compound  symmetry  system  method  direction-averaged lattice thermal conductivity at 300 K from the phonon BTE with a machine-learning interatomic potential [W/(m·K)]  largest principal value of the lattice thermal conductivity tensor at 300 K (machine learning interatomic potential, phonon BTE) [W/(m·K)]  lowest principal lattice thermal conductivity (LTC) at 300 K from a phonon BTE calculation with a machine learning potential (MLP) [W/(m·K)]  ratio of κ_L along the most conductive direction to that along the least conductive at 300 K (Boltzmann transport, ML interatomic potential)  average isotopically pure lattice thermal conductivity at 300 K (BTE, machine-learning potential) [W/(m·K)]  average phonon linewidth-to-frequency ratio at 300 K from the Boltzmann transport equation with a machine-learned interatomic potential [%]
Mg2HgCdS4  R3m, #160  temperature: 300  Boltzmann equation in PET-MAD, on a structure that the potential relaxed and DFT didn't  3.50  4.84  0.83  5.80  3.60  3.63